Computed values

Q: What does DFT (PBEsol) give for CaHgSe2 (R-3m)?
A: The formation enthalpy is -1.0 eV per atom.

Task: estimate the HSE06 hybrid DFT result for Ba3Li2Zn (P4/mmm).
Answer: formation enthalpy 0.0 eV per atom

Task: estimate the RPA@r2SCAN result for AlF4Rb (P4/mmm, No. 123).
Answer: formation enthalpy -3.6 eV per atom

Task: estimate the HSE06 hybrid DFT result for HgIn4As4Se (R3m).
Answer: formation enthalpy -0.4 eV per atom

Q: What does HSE06 hybrid DFT give for CLaSi2W2 (P4/mmm, No. 123)?
A: The formation enthalpy is -0.4 eV per atom.

Task: estimate the HSE06 hybrid DFT result for C2Zr3 (R-3m, No. 166) (remark: doubtful: it includes the strain energy of another functional's geometry).
Answer: formation enthalpy -0.9 eV per atom

Q: What does WC give for A15 Zr3Au (Pm-3n) (remark: doubtful: it includes the strain energy of another functional's geometry)?
A: The formation enthalpy is -0.4 eV per atom.

Q: What does r2SCAN+D3(BJ) give for ordered CdSi0.5Ge0.5PBi (C2, No. 5)?
A: The formation enthalpy is 0.1 eV per atom.

Task: estimate the HSE06 hybrid DFT result for LaAsTe (P4/nmm).
Answer: formation enthalpy -1.4 eV per atom

Q: What does r2SCAN meta-GGA give for BeMgPbSnTe4 (P2/m, No. 10)?
A: The formation enthalpy is -0.3 eV per atom.

Q: What does HSE06 hybrid DFT give for IrNiTiZn (I-4m2, No. 119)?
A: The formation enthalpy is -0.7 eV per atom.

Task: estimate the DFT (PBEsol) result for ordered LiGa0.5Al0.5Se2 (I-42m, No. 121).
Answer: formation enthalpy -1.0 eV per atom